Simulation summary

an O vacancy near the interface of amorphous HfO2 on amorphous In2O3, 4.2 Å into the amorphous In2O3 from interface 2, at a site bonded to 4 In by HISS (remark: one site in one model; shallow levels aren't counted; the defect moves or rebonds away from this site; a lower structure may be missing) -> thermodynamically stable charge state for all Fermi levels in the gap of amorphous In2O3 2 e